{"compound": "near-interface Ga vacancy, SiO2 on the polar faces of Al0.25Ga0.75N", "system": "Al0.25Ga0.75N side of interface 2, the N-face (000-1) of Al0.25Ga0.75N facing SiO2, 3.9 Å in, 4 N neighbours", "method": "r²SCAN", "remark": "one site in one model; the defect moves or rebonds away from this site; not converged with the cell's size; a broken-symmetry spin state; the same calculation in HSE06 missed its lab check", "effective correlation energy U (charge +2) [eV]": 0.44}
{"compound": "N_O in amorphous Ga-Zn oxide (Ga:Zn = 5:1)", "system": "O site, d(Ga–O) = 1.81, 1.92 Å and d(Zn–O) = 2.02 Å in the defect-free cell", "method": "HSE06", "remark": "a learned potential made the glass; not checked against measurements, and a related check on crystals missed; a single hole may be bound too weakly; one site in one model", "effective correlation energy U [eV]": 0.02}
{"compound": "interstitial-type Ag defect near the boundary of non-crystalline HfO2 on non-crystalline InGaZn4O7", "system": "located 3.7 Å inside the amorphous InGaZn4O7 layer from interface 2, coordinated by 4 O at charge +5 and by 3 O + 3 Zn at charge +1", "method": "HISS", "remark": "one site in one model; includes a wider rearrangement of the stack; involves a charge at which the stack's own anions bond to each other; the defect moves or rebonds away from this site; not converged with the cell's size; its depth differs with its charge", "effective correlation energy U (charge +4) [eV]": -0.15}
{"compound": "interface-near V_Si beneath pseudomorphically strained Ge on Si(001)", "system": "7.5 Å into the Si from interface 1, at a site bonded to 4 Si", "method": "r²SCAN", "remark": "one site in one model; the same calculation in HSE06 missed its lab check", "effective correlation energy U (charge -1) [eV]": 0.09}
{"compound": "interstitial-type Cl defect near the boundary of non-crystalline Al2O3 on non-crystalline InGaZnO4", "system": "in InGaZnO4 (amorphous), d = 0.9 Å from interface 1, bonded neighbours 1 Ga + 1 Zn and 1 Ga + 1 Zn in charge states +1 and -1, respectively", "method": "HSE06", "remark": "one site in one model; includes a wider rearrangement of the stack; involves a charge at which the stack's own anions bond to each other; the defect moves or rebonds away from this site; not converged with the cell's size; this method missed its lab check", "effective correlation energy U (charge 0) [eV]": -1.11}
{"compound": "near-interfacial V atom occupying one Si site in a stack of SiO2 on the polar planes of 4H-SiC", "system": "SiO2 on carbon-face (000-1) 4H-SiC, site in the SiC 1.3 Å away from interface 2, with 4 nearest-neighbour C", "method": "HSE06", "remark": "one site in one model", "effective correlation energy U (charge 0) [eV]": 1.24}
{"compound": "interstitial-type O defect near the boundary of non-crystalline HfO2 on non-crystalline In2O3", "system": "5.0 Å from interface 2 in a-In2O3, coordinated by 2 In and 1 O in the +2 charge state and by 3 In in the -2 charge state", "method": "TASK", "remark": "one site in one model; includes a wider rearrangement of the stack; the defect moves or rebonds away from this site; not converged with the cell's size; the same calculation in HSE06 missed its lab check", "effective correlation energy U (charge -1) [eV]": -0.61}
{"compound": "single Si vacancy in the near-interface region of HfSiO4 on (001)-oriented Si", "system": "in Si, 1.8 Å from interface 1 (upper Si(001) face in contact with HfSiO4), site coordinated by 4 Si", "method": "r²SCAN", "remark": "one site in one model; a nearby site is lower; a lower state of another sort isn't counted; the defect moves or rebonds away from this site; includes a wider rearrangement of the stack; the same calculation in HSE06 missed its lab check", "effective correlation energy U (charge +1) [eV]": 0.63}